First-principles data

- self-trapped holes (a peroxide at charge +2) in amorphous In-Ga-Zn oxide (In:Ga:Zn = 2:3:1), E<sub>F</sub> at the bottom of the conduction band, pristine film as reference: HSE (remark: a learned potential made the glass; not checked against measurements, and a related check on crystals missed) formation-energy standard deviation over sites, Fermi level set at the VBM, charge +2 0.49 eV
- self-trapped holes (a peroxide at charge +2) in amorphous Ga-Zn oxide (Ga:Zn = 1:1), E<sub>F</sub> at the bottom of the conduction band, pristine film as reference: HSE06 (relaxed in HSE06) (remark: a learned potential made the glass; not checked against measurements, and a related check on crystals missed) formation-energy standard deviation over sites, Fermi level set at the VBM, charge +2 0.48 eV, formation-energy standard deviation over sites, Fermi level set at the VBM, charge +1 0.27 eV